fluorite-type AuIn2 by AM05 (remark: without LO-TO splitting) -> highest zone-center phonon 132 cm-1